DFT results

| compound | symmetry | system | method | remark | result |
|---|---|---|---|---|---|
| triclinic Ga<sub>4</sub>Al<sub>2</sub>As<sub>3</sub>P<sub>3</sub> | P1, #1 | - | PBEsol+D3 | - | formation energy -0.38 eV atom⁻¹ |
| rhombohedral ScZnAlO<sub>4</sub> | R3m, #160 | (11-20) surface, 6.4 Å film | r2SCAN | - | ionization potential (IP) 6.36 eV |
| orthorhombic Hf<sub>5</sub>Zr<sub>2</sub>N<sub>7</sub> | Immm, #71 | point defect Ta<sub>Hf</sub> (site 3 of 3), 20% Ta | LDA | - | N(E) within ~0.4 eV of E<sub>F</sub> 0.320 states/eV per atom |
| YPtCd | I4mm | neutral Pt-on-Cd antisite, 27-atom cell, from the pure elements | PET-OMat-S (machine-learned potential) | - | formation enthalpy -1.09 eV |
| rhombohedral In<sub>2</sub>S<sub>3</sub> | R-3c, #167 | (10-11) surface, 11.0 Å film | WC | - | ionization potential (IP) 6.25 eV |
| Cu2Sb-type MnAlGe | P4/nmm | (100) surface, 9.6 Å film | LDA | - | N(E) within ~0.2 eV of E<sub>F</sub> 0.558 states/eV per atom; spin polarisation of the electronic states near the Fermi level -13.79 %; largest single-site spin moment (m<sub>max</sub>) 3.022 μB |
| trigonal Ge | P-3m1, #164 | point defect Ge<sub>i</sub><sup>×</sup>, under +1.5% of biaxial strain in the (0001) plane, 36-atom cell | PBEsol | - | largest displacement magnitude among host-lattice atoms 0.104 angstrom |
| trigonal Ga<sub>5</sub>AlSb<sub>6</sub> | P3m1, #156 | point defect V<sub>Sb</sub><sup>×</sup> (site 5 of 6), 36-atom cell, from the pure elements | r2SCAN | - | formation enthalpy 3.65 eV |
| Li6LaYBi4 | P2/m | - | revPBE | - | calculated gap between the highest occupied and lowest unoccupied levels 0.000 eV |
| trigonal Sn<sub>2</sub>CGe | P3m1, #156 | (11-20) surface, 7.9 Å film | SCAN | doubtful: it includes the strain energy of another functional's geometry | specific surface energy 0.49 J m-2 |
| triclinic Ge<sub>2</sub>HfSiN<sub>4</sub>O<sub>2</sub> | P1, #1 | - | PBE | - | CBM effective mass 0.44 mₑ |
| tetragonal MgHfO<sub>3</sub> | I4/mcm, #140 | - | SevenNet-0 (machine-learned potential) | - | cell volume per atom 12.5 A^3/atom |
| monoclinic ordered MoS<sub>0.25</sub>Se<sub>1.75</sub> | Cm, #8 | two-dimensional (2D) nanosheet, 2 layers | LDA | doubtful | ionization potential (IP) 5.20 eV |
| rhombohedral BiSbSe<sub>2</sub>Te | R3m, #160 | - | PBE+D3(BJ) | - | direction-averaged hole mass m<sub>h</sub> (harmonic mean) 0.128 mₑ; modulus of rigidity (Hill average) 24.64 GPa; Hill-averaged Young's modulus 61.23 GPa; second-order elastic constant C<sub>11</sub> 83.62 GPa; second-order elastic constant C<sub>12</sub> 24.11 GPa |
| FeCo2 | - | (001) film, about 8 Å thick ({0001} on the underlying hexagonal axes), with Mn for the outermost Fe | r2SCAN | - | magnetic moment 2.24 μB per atom |
| orthorhombic Mg<sub>4</sub>CoNi | C222, #21 | - | RPBE | - | magnetic moment 0.16 μB per atom |
| rhombohedral ordered Mg<sub>0.5</sub>Zn<sub>0.5</sub>Se | R3m, #160 | - | PBE | - | cell volume per atom 25.2 A^3/atom |
| orthorhombic ordered Rb<sub>0.5</sub>K<sub>0.5</sub>CuO<sub>2</sub> | Amm2, #38 | (010) surface, 11.7 Å film | PBEsol | - | average nearest-neighbor distance 2.028 angstrom; distance between the top and bottom atomic planes of the slab 9.532 angstrom; shortest interatomic distance 1.818 angstrom |
| GeSSe | - | point defect In<sub>Ge</sub> (next to 2 S and 4 Se) in a sheet, 1 in 16 | r²SCAN+D3(BJ)-ATM | - | work function Φ 6.08 eV |
| hexagonal LaPt<sub>5</sub> | P6/mmm, #191 | point defect Sr<sub>La</sub>, 1 in 6 | PBEsol | - | N(E) within ~0.4 eV of E<sub>F</sub> 0.640 states/eV per atom |
| monoclinic ordered CuIn<sub>0.5</sub>Al<sub>0.5</sub>O<sub>2</sub> | C2/m, #12 | - | vdW-DF-C09 | - | calculated E<sub>gap</sub> 0.96 eV |
| orthorhombic Pt<sub>3</sub>Au<sub>2</sub>Ag | Amm2, #38 | (010) surface, 6.9 Å film | PET-OMAD-S (machine-learned potential) | - | specific surface energy 1.64 J m-2 |
| rhombohedral CoFe | R-3m, #166 | (11-20) surface, 7.4 Å film | PBEsol | - | work function Φ 4.21 eV |
| Al2B3N5 | C2 | - | PET-OMat-S (machine-learned potential) | - | cell volume per atom 7.7 A^3/atom |
| trigonal ordered CuGa<sub>0.5</sub>Al<sub>0.5</sub>O<sub>2</sub> | P-3m1, #164 | point defect V<sub>Ga</sub><sup>×</sup>, 32-atom cell | r²SCAN+D3(BJ)-ATM | - | net magnetic moment of the simulation cell (spin only) 3 μB; largest single-site spin moment (m<sub>max</sub>) 0.231 μB |
| Ni2Al5 | P63/mmc | neutral C interstitial, 28-atom cell | PBE | - | N(E) within ~0.4 eV of E<sub>F</sub> 0.352 states/eV per atom |
| hexagonal NdMn<sub>6</sub>Ge<sub>6</sub> | P6/mmm, #191 | - | MACE-MPA-0 (machine-learned potential) | - | cell volume per atom 15.1 A^3/atom |
| GaAs | - | (110) film, about 8 Å thick, with Sb for the outermost As | MS2 | - | electron affinity (EA) 4.01 eV |
| Mg2Cd2Se3Te | P3m1 | neutral Se vacancy (next to 4 Mg), 32-atom cell | PBE | - | calculated largest spacing between adjacent energy levels near the Fermi level 0.681 eV; calculated gap between the highest occupied and lowest unoccupied levels 0.681 eV |
| orthorhombic LiCaN | Pnma, #62 | - | HSE06@PBE | - | calculated E<sub>gap</sub> 2.45 eV |
| tetragonal PtRhCo<sub>4</sub>Ni<sub>2</sub>Al<sub>8</sub> | I4/mmm, #139 | - | PBE | - | cell volume per atom 12.4 A^3/atom |
| orthorhombic ordered TaAs<sub>0.5</sub>P<sub>0.5</sub> | Imm2, #44 | (010) surface, 5.0 Å film | LDA | - | average nearest-neighbor distance 2.487 angstrom; distance between the top and bottom atomic planes of the slab 3.348 angstrom; shortest interatomic distance 2.428 angstrom |